Calculated properties

## Ni15MnO16 [Immm, No. 71], neutral Ni-site vacancy
r²SCAN+U results
change of the net moment by a vacancy: 0.00 μB